Computed values

Sb8Te3 (R-3m) by r2SCAN+D4 -> density 6.44 g/cm³, energy above competing phases 8 meV/atom, states at Fermi level 0.05 per eV per atom
silicon monotelluride (R3m) by r2SCAN+rVV10 -> density 5.22 g/cm³, energy above competing phases 316 meV/atom, cohesive energy 3.43 eV/atom
Cd3SeS2 (Cmc2_1) by DFT (r2SCAN) -> density 5.02 g/cm³, energy above competing phases 2 meV/atom, cohesive energy 2.73 eV/atom
La5Ir2Hg2 (Cmce) by DFT (r2SCAN) -> density 9.47 g/cm³, energy above competing phases 36 meV/atom, cohesive energy 4.54 eV/atom, states at Fermi level 0.81 per eV per atom
BaAu2Zn2 (P4/nmm) by r2SCAN+rVV10 -> density 9.90 g/cm³, energy above competing phases 16 meV/atom, cohesive energy 3.16 eV/atom, states at Fermi level 0.39 per eV per atom
MgBeSi2P4 (I-4) by DFT (r2SCAN) -> density 2.36 g/cm³, energy above competing phases 54 meV/atom, cohesive energy 3.98 eV/atom
WGeAs (C2/m) by r2SCAN+rVV10 -> density 10.97 g/cm³, energy above competing phases 33 meV/atom, cohesive energy 5.20 eV/atom, states at Fermi level 0.11 per eV per atom
ScCu3 (I4/mmm) by DFT (r2SCAN) -> density 7.03 g/cm³, energy above competing phases 71 meV/atom, states at Fermi level 0.38 per eV per atom